Relaxed structures from a DFT study of an Al vacancy near the interface of Al2O3 on Al0.25Ga0.75N(0001)

They can include metastable forms and reference structures, such as a clean host or a free molecule. Learned potentials proposed many of the starting structures, and made any amorphous part.

A periodic cell (Al70Ga56H4N75O79, charge +2, net moment 1 μB), relaxed in r2SCAN:
284
Lattice="11.4785 0 0 -0.4415 11.47 0 -0.3357 -0.4538 23.5157" pbc="T T T"
N 3.494 0.893 0.022
N 5.587 3.186 0.038
N 2.535 4.004 0.117
N 10.955 4.799 0.106
N 7.854 5.5 0.072
N 0.804 10.104 0.073
N 0.358 1.687 0.2
N 8.729 2.403 0.155
N 4.72 6.298 0.185
N 6.928 8.598 0.192
N 6.54 0.172 0.309
N 1.738 7.092 0.275
N 10.052 7.851 0.335
N 3.951 9.342 0.26
N 9.12 10.927 0.339
Al 5.18 1.466 0.711
Ga 2.184 2.189 0.705
Ga 10.479 3.017 0.731
Ga 7.358 3.726 0.674
Ga 4.327 4.477 0.742
Ga 1.224 5.261 0.778
Ga 9.581 6.004 0.794
Ga 6.542 6.766 0.763
Al 3.495 7.578 0.822
Ga 0.362 8.363 0.845
Al 5.672 9.845 0.845
Ga 2.568 10.632 0.752
Ga 10.958 11.347 0.803
Al 8.285 0.727 0.867
Ga 8.671 9.095 0.889
N 5.171 1.404 2.658
N 2.149 2.183 2.691
N 10.511 2.985 2.695
N 7.396 3.737 2.677
N 4.314 4.5 2.71
N 1.235 5.315 2.738
N 6.522 6.804 2.724
N 3.399 7.565 2.718
N 5.662 9.902 2.736
N 2.547 10.676 2.735
N 8.236 0.694 2.75
N 9.61 6.022 2.754
N 0.394 8.322 2.804
N 8.722 9.099 2.812
N 10.947 11.381 2.768
Al 6.498 0.194 3.309
Al 3.445 0.952 3.3
Ga 0.362 1.724 3.316
Ga 8.73 2.49 3.323
Ga 5.637 3.207 3.288
Ga 2.547 3.995 3.307
Ga 7.83 5.511 3.333
Ga 4.755 6.288 3.322
Al 1.685 7.047 3.339
Ga 10.06 7.81 3.347
Ga 3.877 9.364 3.309
Ga 10.95 4.762 3.352
Ga 6.947 8.581 3.375
Ga 0.807 10.125 3.383
Ga 9.147 10.9 3.358
N 6.513 0.187 5.213
N 3.409 0.922 5.225
N 1.663 7.036 5.245
N 0.303 1.756 5.297
N 8.774 2.491 5.29
N 5.641 3.23 5.255
N 2.539 4.001 5.272
N 10.923 4.73 5.323
N 7.806 5.557 5.296
N 4.793 6.322 5.289
N 10.023 7.842 5.312
N 6.988 8.565 5.334
N 3.85 9.386 5.276
N 9.149 10.85 5.335
N 0.821 10.141 5.414
Al 2.604 10.658 5.836
Ga 11.338 -0.025 5.859
Ga 8.26 0.709 5.884
Ga 5.186 1.451 5.856
Ga 2.103 2.222 5.883
Al 10.481 2.996 5.907
Ga 7.407 3.751 5.885
Ga 4.318 4.519 5.858
Ga 1.215 5.263 5.928
Ga 9.591 6.031 5.899
Al 6.525 6.813 5.884
Ga 3.426 7.575 5.869
Ga 0.327 8.275 5.861
Al 8.723 9.083 5.893
Ga 5.649 9.874 5.872
N 5.166 1.455 7.811
N 10.471 2.947 7.822
N 7.431 3.716 7.843
N 4.266 4.505 7.806
N 6.525 6.817 7.779
N 3.407 7.617 7.822
N 8.75 9.09 7.796
N 5.596 9.881 7.827
N 2.606 10.631 7.795
N -0.088 -0.007 7.933
N 8.258 0.729 7.854
N 2.059 2.259 7.866
N 1.237 5.257 7.919
N 9.606 6.035 7.852
N 0.336 8.314 7.875
Ga 0.802 10.125 7.967
Ga 3.404 0.965 8.429
Al 0.33 1.783 8.432
Al 8.728 2.472 8.437
Ga 5.629 3.247 8.403
Al 2.569 4.004 8.443
Ga 4.748 6.309 8.382
Ga 6.959 8.612 8.425
Al 3.876 9.349 8.383
Ga 9.112 10.877 8.411
Ga 6.48 0.196 8.478
Ga 10.894 4.754 8.494
Ga 7.827 5.529 8.451
Ga 1.682 7.068 8.523
Ga 10.039 7.799 8.509
N 4.057 9.168 10.25
N 8.754 2.472 10.329
N 5.608 3.268 10.333
N 4.753 6.279 10.293
N 3.422 1.169 10.366
N 0.288 1.798 10.384
N 2.635 4.023 10.356
N 7.795 5.531 10.405
N 6.97 8.686 10.365
N 9.135 10.877 10.368
N 6.434 0.19 10.46
N 10.857 4.727 10.476
N 1.657 7.069 10.516
N 10.053 7.749 10.458
Ga 11.281 0.037 10.768
Ga 7.381 3.726 10.942
Ga 1.212 5.209 10.921
Ga 6.48 6.849 10.945
Ga 8.235 0.711 11.049
Al 10.404 2.99 11.042
Al 4.391 4.562 10.954
Ga 8.757 9.09 11.036
Al 5.644 9.882 11.004
Ga 5.183 1.542 11.063
Ga 2.046 2.311 11.057
Ga 3.477 7.514 11.083
Ga 9.496 5.996 11.195
Ga 0.255 8.09 11.349
N 0.278 10.064 11.652
H 8.339 0.608 12.574
O 4.819 4.75 12.644
O 1.178 4.899 12.74
O 6.575 7.304 12.705
O 5.308 9.8 12.717
O 7.317 3.325 12.759
O 9.099 8.882 12.846
O 4.745 2.047 12.869
O 1.857 2.318 12.935
O 10.389 2.925 12.852
O 3.831 7.304 12.858
O -0.074 10.388 12.917
O 8.993 6.075 13.024
O 0.22 7.718 13.192
O 2.649 11.207 13.249
Al 8.107 7.59 13.565
Al 3.266 1.524 13.707
Al 5.646 3.448 13.685
Al 0.525 3.45 13.675
Al 5.262 8.136 13.726
Al 8.73 2.812 13.765
Al 4.245 10.614 13.85
Al 0.883 6.233 13.881
Al 4.039 5.755 13.981
Al 10.546 8.943 14.133
Al 1.226 11.135 14.498
O 8.612 1.223 14.598
O -0.384 5.27 14.621
O 2.411 6.099 14.746
O 5.389 0.422 14.833
Al 9.33 5.65 14.831
O 6.974 8.511 14.753
O 0.315 0.734 14.894
O 4.343 4.093 14.879
O 4.233 9.229 14.889
O 5.128 6.752 14.953
O 9.639 7.554 15.036
O 6.649 2.879 15.121
O 9.009 3.895 15.073
O 9.466 10.137 15.109
O 0.739 9.596 15.219
Al 10.075 0.404 15.264
O 2.868 0.875 15.353
Al 6.954 1.07 15.443
O 0.835 3.288 15.397
O 7.54 5.825 15.5
Al 7.981 9.501 15.857
Al 6.516 7.191 16.047
Al 7.494 4.114 16.216
Al 4.413 0.813 16.442
Al -0.119 4.693 16.352
O 7.227 10.982 16.377
Al 0.582 1.879 16.52
Al 2.336 6.345 16.495
Al 4.404 4.008 16.629
Al 4.031 9.013 16.6
O 10.328 1.256 16.75
O 9.73 5.645 16.837
O 2.514 8.086 16.789
O 0.705 6.126 16.896
Al 0.99 9.059 16.876
Al 9.647 7.425 16.984
O 7.986 8.13 16.993
O 6.109 1.3 17.058
O 3.868 2.412 17.166
O 5.988 4.502 17.308
O 5.317 7.935 17.253
O 10.791 8.758 17.341
O 3.926 10.656 17.312
O 3.281 5.18 17.399
O -0.192 3.374 17.562
O 8.494 3.661 17.691
Al 7.153 0.263 17.929
O 1.501 1.271 17.944
Al 9.632 2.351 17.943
O 1.574 9.796 18.417
O 8.501 1.065 18.619
Al 9.092 5.196 18.588
Al 3.359 2.291 18.858
O 9.729 7.075 18.884
Al 5.075 7.58 18.978
Al 10.278 9.207 19.017
Al 1.523 -0.071 19.107
Al 5.923 4.568 19.129
O 5.896 10.689 19.091
O 2.123 3.574 19.248
O 8.679 10.003 19.219
Al 4.078 10.573 19.227
O -0.629 10.911 19.209
Al 0.293 3.325 19.344
Al 2.925 5.23 19.286
O 3.747 8.727 19.294
O 4.662 5.927 19.402
O 1.683 6.562 19.383
O 3.412 0.556 19.459
O 10.558 2.035 19.483
O 10.663 4.811 19.525
Al 9.844 0.374 19.573
O 4.833 3.199 19.577
O 7.567 5.119 19.616
Al 1.952 8.358 19.57
Al -0.175 6.556 19.712
Al 7.104 9.601 19.739
O 6.514 8.001 19.823
O 0.116 8.415 19.98
O 1.591 -0.331 21.027
O 6.716 1.963 21.238
O 0.545 3.483 21.233
O 3.032 5.042 21.196
O 3.982 10.545 21.194
O 9.292 0.521 21.297
O 3.419 2.204 21.439
Al 5.245 2.845 21.446
O 5.816 4.675 21.434
O 2.047 8.595 21.377
O 8.937 3.752 21.485
Al 7.611 5.049 21.534
O 10.823 6.277 21.472
O 7.226 9.683 21.51
Al 3.186 0.387 21.551
O 8.029 6.848 21.626
O 4.83 7.577 21.614
O 10.021 9.201 21.63
Al 0.472 9.532 21.633
Al 2.239 3.545 21.746
Al 10.598 4.449 21.693
Al 8.337 2.03 21.769
Al 4.48 5.821 21.817
Al 6.632 7.993 21.761
Al 3.677 8.936 21.906
Al 9.641 7.459 22.019
Al 8.743 10.394 22.033
H 0.014 1.206 22.693
H 6.236 -0.296 22.798
H 1.362 6.666 22.769

A periodic cell (Al70Ga56H4N75O79, charge +3), relaxed in r2SCAN:
284
Lattice="11.4785 0 0 -0.4415 11.47 0 -0.3357 -0.4538 23.5157" pbc="T T T"
N 3.521 0.906 0.015
N 5.602 3.191 0.031
N 2.557 4.016 0.081
N 10.98 4.8 0.091
N 7.881 5.499 0.083
N 0.832 10.096 0.08
N 0.384 1.692 0.204
N 8.764 2.405 0.152
N 4.74 6.306 0.23
N 6.949 8.592 0.192
N 6.565 0.175 0.321
N 1.759 7.095 0.289
N 10.067 7.846 0.334
N 3.968 9.339 0.281
N 9.143 10.937 0.311
Al 5.205 1.468 0.719
Ga 2.206 2.206 0.698
Ga 10.508 3.026 0.742
Ga 7.392 3.728 0.685
Ga 4.335 4.482 0.752
Ga 1.243 5.264 0.78
Ga 9.611 6.001 0.805
Ga 6.573 6.766 0.787
Ga 2.588 10.64 0.762
Ga 10.98 11.348 0.792
Al 8.317 0.73 0.869
Al 3.507 7.58 0.856
Ga 0.376 8.359 0.854
Ga 8.696 9.104 0.885
Al 5.699 9.844 0.853
N 5.198 1.415 2.677
N 2.176 2.197 2.701
N 10.535 2.998 2.708
N 7.426 3.744 2.692
N 4.335 4.508 2.721
N 1.257 5.321 2.749
N 6.551 6.812 2.749
N 3.419 7.569 2.743
N 5.696 9.908 2.745
N 8.272 0.705 2.755
N 9.639 6.028 2.772
N 0.413 8.325 2.811
N 8.751 9.11 2.812
N 2.575 10.692 2.752
N 10.969 11.392 2.758
Al 6.539 0.2 3.313
Al 3.469 0.967 3.314
Ga 0.38 1.729 3.317
Ga 8.76 2.494 3.349
Ga 5.665 3.227 3.297
Ga 2.568 4.011 3.323
Ga 4.781 6.299 3.345
Ga 3.911 9.367 3.312
Ga 10.975 4.77 3.383
Ga 7.861 5.522 3.358
Al 1.704 7.056 3.362
Ga 10.081 7.821 3.37
Ga 6.985 8.591 3.398
Ga 0.82 10.131 3.378
Ga 9.178 10.906 3.374
N 6.565 0.201 5.224
N 3.435 0.942 5.287
N 0.319 1.765 5.304
N 8.806 2.503 5.329
N 5.672 3.264 5.27
N 2.56 4.026 5.299
N 7.838 5.577 5.328
N 4.821 6.335 5.316
N 1.686 7.053 5.272
N 10.046 7.861 5.341
N 3.892 9.386 5.271
N 9.186 10.861 5.349
N 10.95 4.741 5.365
N 7.029 8.583 5.362
N 0.835 10.149 5.387
Ga 5.265 1.479 5.82
Al 2.613 10.623 5.793
Ga 11.371 -0.019 5.897
Ga 8.316 0.709 5.928
Ga 2.082 2.266 5.87
Ga 7.443 3.773 5.909
Ga 4.34 4.542 5.89
Ga 9.623 6.055 5.938
Al 6.552 6.836 5.916
Ga 3.452 7.589 5.903
Ga 0.351 8.301 5.889
Al 8.761 9.11 5.947
Ga 5.681 9.886 5.883
Al 10.516 3.003 5.959
Ga 1.237 5.293 5.971
N 2.636 10.621 7.737
N 5.23 1.49 7.82
N 4.274 4.524 7.846
N 6.543 6.853 7.819
N 5.635 9.917 7.828
N -0.043 0.006 7.931
N 8.323 0.733 7.912
N 2.07 2.268 7.942
N 10.526 2.942 7.891
N 7.455 3.741 7.872
N 9.642 6.065 7.9
N 3.43 7.644 7.858
N 0.364 8.344 7.905
N 8.798 9.138 7.867
Ga 3.442 0.984 7.991
N 1.266 5.28 7.972
Ga 0.834 10.147 8.048
Ga 5.649 3.293 8.428
Ga 4.761 6.337 8.428
Al 3.93 9.376 8.443
Ga 6.536 0.206 8.487
Al 8.759 2.494 8.463
Al 2.582 4.027 8.507
Ga 10.923 4.769 8.541
Ga 7.854 5.566 8.47
Ga 6.992 8.662 8.46
Ga 9.218 10.91 8.55
Al 0.341 1.732 8.58
Ga 1.699 7.108 8.573
Ga 10.079 7.833 8.576
N 8.749 2.517 10.347
N 4.007 9.377 10.27
N 5.586 3.313 10.362
N 2.627 4.04 10.436
N 7.801 5.587 10.425
N 4.736 6.306 10.353
N 6.987 8.763 10.405
N 6.468 0.238 10.467
N 10.872 4.75 10.524
N 10.095 7.806 10.542
N 9.238 10.927 10.535
N 2.5 11.133 10.54
N 0.289 1.726 10.554
N 1.656 7.162 10.579
N 3.364 0.698 10.688
Ga 7.392 3.789 10.947
Ga 6.477 6.923 10.928
Al 4.377 4.6 11.019
Ga 1.203 5.326 11.013
Ga 3.497 7.71 10.997
Al 5.595 9.934 11.021
Ga 8.283 0.744 11.063
Al 10.39 3.008 11.082
Ga 8.772 9.13 11.091
Ga 5.406 1.625 11.181
Ga 9.514 6.036 11.218
Ga 1.883 2.51 11.265
Ga 11.205 0.066 11.535
Ga 0.269 8.192 11.502
O 0.457 10.053 11.971
H 8.302 0.741 12.604
O 7.193 3.256 12.725
O 6.555 7.392 12.691
O 4.635 1.981 12.806
O 4.713 4.74 12.778
O 1.121 4.974 12.805
O 3.902 7.569 12.789
O 5.327 10.005 12.777
O 10.285 2.924 12.88
O 9.122 8.898 12.932
O 8.896 6.067 13.032
O 1.791 2.384 13.078
O 0.141 7.672 13.326
O 3.003 -0.116 13.474
O -0.184 0.242 13.513
Al 8.076 7.595 13.562
Al 0.931 10.735 13.642
Al 5.508 3.324 13.699
Al 0.393 3.56 13.716
Al 4.048 6.081 13.745
Al 5.334 8.32 13.74
Al 8.596 2.747 13.768
Al 4.163 10.734 13.907
Al 3.182 1.795 14.137
Al 0.81 6.217 14.139
Al 10.411 8.799 14.309
O 10.936 5.07 14.523
O 2.547 6.106 14.604
O 8.534 1.175 14.681
Al 9.22 5.573 14.802
O 6.97 8.49 14.768
Al 10.125 0.35 14.94
O 4.078 3.327 14.913
O 5.141 6.76 14.905
O 4.291 9.323 14.92
O 5.095 0.595 14.951
O 0.533 9.657 15.008
O 6.612 2.844 15.064
O 8.893 3.845 15.059
O 9.546 7.427 15.099
O 9.38 10.104 15.22
O 0.95 3.355 15.381
Al 6.804 1.057 15.471
O 7.512 5.77 15.626
O 2.504 1.117 15.718
Al 7.879 9.516 15.919
Al 6.492 7.171 16.059
Al 7.427 4.019 16.22
O 0.707 6.282 16.195
O 10.844 1.241 16.296
Al -0.112 4.691 16.287
Al 2.421 6.435 16.332
O 6.879 10.878 16.278
Al 4.281 0.884 16.63
Al 1.073 1.981 16.594
Al 4.249 3.872 16.621
O 2.482 8.187 16.644
Al 4.036 9.087 16.624
Al 0.949 9.173 16.732
O 9.813 5.589 16.951
Al 9.592 7.382 17.048
O 7.936 8.124 17.026
O 6.068 1.367 17.121
O 5.88 4.378 17.242
O 5.272 7.922 17.228
O 3.176 5.176 17.286
O 10.804 8.729 17.253
O 3.933 10.695 17.38
O 3.767 2.408 17.454
O -0.082 3.395 17.514
Al 9.834 2.192 17.609
O 8.55 3.465 17.587
Al 7.119 0.231 17.862
O 8.721 0.819 18.123
O 1.542 9.851 18.317
O 1.433 1.506 18.367
Al 9.117 4.902 18.564
O 9.778 7.218 18.911
Al 5.063 7.574 18.96
Al 10.294 9.159 18.976
Al 5.902 4.54 19.063
O 5.945 10.71 19.118
Al 1.513 -0.081 19.183
Al 3.376 2.312 19.185
Al 2.893 5.309 19.25
O 1.617 6.604 19.188
O 3.731 8.732 19.235
O 8.697 9.965 19.225
O -0.629 10.893 19.156
O 10.443 2.023 19.318
Al 0.346 3.167 19.305
O 4.644 5.904 19.29
Al 4.128 10.565 19.284
O 2.156 3.688 19.359
Al 9.823 0.335 19.465
O 3.445 0.493 19.526
O 10.684 4.784 19.52
O 7.574 5.024 19.535
Al 1.93 8.402 19.505
O 4.915 3.195 19.679
Al -0.209 6.569 19.718
Al 7.128 9.57 19.736
O 6.498 7.984 19.808
O 0.154 8.458 19.987
O 1.596 -0.37 21.048
O 9.267 0.514 21.2
O 6.756 1.962 21.25
O 0.511 3.367 21.217
O 3.002 5.151 21.207
O 4.019 10.505 21.228
O 3.371 2.212 21.332
O 2.077 8.556 21.343
Al 5.315 2.879 21.49
O 8.948 3.755 21.468
O 5.827 4.729 21.469
Al 7.622 5.043 21.529
O 10.845 6.27 21.466
O 7.248 9.655 21.504
Al 3.202 0.357 21.555
O 8.04 6.827 21.595
O 4.837 7.564 21.603
O 10.04 9.184 21.645
Al 0.486 9.487 21.639
Al 2.217 3.596 21.686
Al 10.617 4.427 21.658
Al 8.376 2.027 21.77
Al 6.642 7.976 21.763
Al 4.474 5.832 21.881
Al 3.681 8.905 21.932
Al 9.648 7.447 22.018
Al 8.764 10.394 21.996
H 0.047 1.231 22.697
H 6.258 -0.297 22.809
H 1.398 6.67 22.783

A periodic cell (Al70Ga56H4N75O79, charge +4, net moment 1 μB), relaxed in r2SCAN:
284
Lattice="11.4785 0 0 -0.4415 11.47 0 -0.3357 -0.4538 23.5157" pbc="T T T"
N 3.519 0.906 0.017
N 5.601 3.191 0.031
N 2.556 4.016 0.08
N 10.979 4.8 0.092
N 7.88 5.5 0.083
N 0.83 10.096 0.083
N 0.384 1.692 0.207
N 8.763 2.405 0.151
N 4.739 6.307 0.233
N 6.946 8.592 0.194
N 6.564 0.175 0.323
N 1.758 7.096 0.293
N 10.066 7.846 0.335
N 3.965 9.34 0.285
N 9.143 10.937 0.314
Al 5.205 1.468 0.717
Ga 2.206 2.207 0.696
Ga 10.508 3.026 0.738
Ga 7.392 3.728 0.681
Ga 4.335 4.482 0.749
Ga 1.243 5.264 0.777
Ga 9.61 6.001 0.802
Ga 6.573 6.766 0.785
Ga 2.587 10.641 0.764
Ga 10.98 11.349 0.793
Al 8.317 0.731 0.867
Al 3.507 7.582 0.858
Ga 0.376 8.36 0.854
Ga 8.695 9.105 0.882
Al 5.698 9.845 0.853
N 5.2 1.416 2.679
N 2.18 2.198 2.703
N 10.538 2.999 2.707
N 7.428 3.744 2.692
N 4.338 4.509 2.722
N 1.261 5.322 2.748
N 6.554 6.813 2.75
N 3.424 7.572 2.75
N 8.274 0.707 2.756
N 9.642 6.029 2.77
N 0.417 8.328 2.816
N 8.753 9.112 2.811
N 5.697 9.909 2.75
N 2.579 10.693 2.761
N 10.973 11.392 2.764
Al 6.541 0.203 3.309
Al 3.472 0.97 3.313
Ga 0.384 1.732 3.311
Ga 8.764 2.496 3.343
Ga 5.668 3.227 3.293
Ga 2.571 4.012 3.318
Ga 4.786 6.298 3.339
Ga 3.913 9.37 3.315
Ga 10.978 4.771 3.374
Ga 7.865 5.522 3.351
Al 1.707 7.056 3.355
Ga 10.083 7.821 3.361
Ga 6.988 8.592 3.391
Ga 0.824 10.133 3.378
Ga 9.179 10.908 3.367
N 6.57 0.205 5.226
N 3.442 0.945 5.294
N 0.328 1.772 5.301
N 8.813 2.505 5.329
N 5.679 3.264 5.272
N 2.567 4.028 5.299
N 7.845 5.579 5.325
N 4.829 6.335 5.316
N 1.694 7.053 5.27
N 10.052 7.862 5.335
N 3.898 9.391 5.291
N 9.19 10.865 5.347
N 10.957 4.745 5.361
N 7.036 8.586 5.363
N 0.844 10.153 5.41
Ga 5.268 1.481 5.821
Al 2.621 10.635 5.797
Ga 11.371 -0.007 5.883
Ga 8.322 0.714 5.92
Ga 2.09 2.268 5.867
Al 10.524 3.008 5.949
Ga 7.45 3.776 5.9
Ga 4.346 4.54 5.882
Ga 9.63 6.057 5.926
Al 6.561 6.837 5.906
Ga 3.459 7.582 5.885
Ga 0.355 8.296 5.874
Al 8.771 9.112 5.935
Ga 5.697 9.892 5.871
Ga 1.243 5.292 5.962
N 5.238 1.49 7.829
N 4.283 4.524 7.844
N 6.555 6.858 7.816
N 5.653 9.924 7.834
N 2.64 10.632 7.779
N -0.037 0.018 7.922
N 8.332 0.736 7.912
N 2.078 2.277 7.944
N 10.537 2.95 7.884
N 7.465 3.747 7.869
N 9.653 6.069 7.892
N 3.443 7.639 7.854
N 0.373 8.341 7.896
N 8.813 9.139 7.859
Ga 3.45 1 8.024
N 1.275 5.286 7.97
Ga 0.823 10.147 8.003
Al 8.773 2.501 8.444
Ga 5.661 3.294 8.419
Ga 4.779 6.328 8.411
Ga 7.015 8.664 8.444
Al 3.942 9.374 8.357
Ga 6.55 0.221 8.492
Al 2.589 4.035 8.502
Ga 10.932 4.774 8.53
Ga 7.869 5.571 8.454
Ga 9.233 10.913 8.53
Al 0.35 1.742 8.571
Ga 1.704 7.109 8.556
Ga 10.092 7.833 8.566
N 4.156 9.239 10.225
N 8.766 2.525 10.332
N 4.769 6.294 10.345
N 5.617 3.336 10.351
N 2.637 4.064 10.438
N 7.827 5.604 10.418
N 7.013 8.765 10.396
N 6.501 0.253 10.491
N 10.882 4.76 10.518
N 10.117 7.81 10.536
N 9.273 10.921 10.515
N 3.15 0.652 10.61
N 0.301 1.741 10.551
N 1.668 7.178 10.575
Ga 7.426 3.815 10.918
Ga 6.505 6.923 10.93
Ga 8.346 0.745 11.046
Al 4.394 4.589 11.02
Ga 1.201 5.342 11.012
Ga 3.507 7.608 11.016
N 2.704 11.081 10.973
Al 10.397 3.021 11.074
Ga 8.808 9.133 11.089
Al 5.695 9.956 11.063
Ga 9.534 6.048 11.225
Ga 5.617 1.713 11.294
Ga 1.858 2.576 11.284
Ga 11.217 0.081 11.535
Ga 0.277 8.204 11.509
O 0.488 10.074 11.948
H 8.381 0.716 12.588
O 7.139 3.116 12.657
O 6.553 7.417 12.684
O 4.583 1.979 12.778
O 4.718 4.737 12.783
O 1.113 4.972 12.802
O 3.894 7.56 12.798
O 5.29 10.012 12.776
O 10.269 2.921 12.868
O 9.124 8.902 12.929
O 8.881 6.065 13.024
O 1.764 2.378 13.084
O 0.14 7.676 13.324
O 2.984 -0.121 13.502
O -0.202 0.229 13.509
Al 8.076 7.601 13.571
Al 8.573 2.718 13.748
Al 5.455 3.307 13.717
Al 0.365 3.565 13.724
Al 0.91 10.733 13.657
Al 4.042 6.07 13.763
Al 5.329 8.312 13.759
Al 4.146 10.732 13.935
Al 0.8 6.217 14.148
Al 3.14 1.794 14.159
Al 10.4 8.801 14.323
O 10.921 5.064 14.517
O 2.54 6.1 14.608
O 8.509 1.162 14.673
Al 9.207 5.568 14.804
O 6.96 8.496 14.769
Al 10.105 0.346 14.944
O 4.042 3.321 14.916
O 5.142 6.759 14.902
O 4.286 9.317 14.93
O 5.077 0.608 14.95
O 6.588 2.847 15.045
O 8.853 3.842 15.016
O 0.515 9.652 15.012
O 9.528 7.425 15.086
O 9.364 10.102 15.224
O 0.941 3.354 15.379
Al 6.789 1.057 15.478
O 7.501 5.771 15.622
O 2.478 1.109 15.727
Al 7.863 9.52 15.931
Al 6.488 7.171 16.07
Al 7.408 4.021 16.211
O 0.692 6.287 16.178
O 10.823 1.246 16.29
Al -0.119 4.691 16.288
Al 2.406 6.436 16.339
O 6.859 10.88 16.282
Al 4.268 0.884 16.645
Al 1.05 1.984 16.606
Al 4.227 3.871 16.631
O 2.468 8.188 16.641
Al 4.024 9.082 16.641
Al 0.937 9.173 16.74
O 9.801 5.584 16.928
Al 9.581 7.377 17.048
O 7.925 8.117 17.023
O 6.056 1.375 17.12
O 5.864 4.375 17.234
O 5.263 7.916 17.23
O 10.79 8.727 17.249
O 3.158 5.174 17.286
O 3.925 10.696 17.38
O 3.748 2.405 17.459
O -0.089 3.393 17.511
Al 9.817 2.193 17.612
O 8.541 3.471 17.566
Al 7.103 0.237 17.869
O 8.707 0.821 18.122
O 1.531 9.851 18.318
O 1.412 1.506 18.373
Al 9.11 4.907 18.559
O 9.767 7.202 18.901
Al 5.055 7.572 18.967
Al 10.283 9.159 18.976
Al 5.896 4.54 19.061
O 5.932 10.713 19.122
Al 1.502 -0.08 19.187
Al 3.372 2.313 19.198
O 1.609 6.603 19.182
O 3.721 8.731 19.226
O 8.685 9.962 19.216
O -0.64 10.891 19.156
O 10.427 2.026 19.317
Al 0.337 3.162 19.307
Al 2.884 5.309 19.258
O 4.636 5.901 19.286
Al 4.117 10.564 19.291
O 2.15 3.686 19.363
Al 9.813 0.335 19.464
O 3.433 0.492 19.522
O 10.679 4.782 19.509
O 7.567 5.022 19.527
Al 1.92 8.4 19.506
O 4.913 3.192 19.677
Al -0.217 6.564 19.716
Al 7.118 9.575 19.741
O 6.492 7.988 19.809
O 0.142 8.452 19.983
O 1.587 -0.371 21.05
O 9.262 0.512 21.199
O 6.753 1.96 21.248
O 0.503 3.365 21.217
O 2.996 5.153 21.209
O 4.008 10.502 21.228
O 3.366 2.211 21.328
O 2.068 8.555 21.343
Al 5.315 2.879 21.49
O 8.943 3.757 21.466
O 5.823 4.73 21.467
Al 7.618 5.044 21.527
O 10.837 6.266 21.463
O 7.244 9.656 21.507
Al 3.193 0.356 21.557
O 8.036 6.828 21.594
O 4.83 7.565 21.602
O 10.036 9.183 21.645
Al 0.479 9.487 21.64
Al 2.211 3.596 21.684
Al 10.611 4.425 21.662
Al 8.374 2.027 21.767
Al 6.637 7.976 21.763
Al 4.47 5.832 21.883
Al 3.673 8.903 21.935
Al 9.644 7.446 22.018
Al 8.761 10.395 21.999
H 0.047 1.229 22.699
H 6.258 -0.298 22.812
H 1.4 6.673 22.787
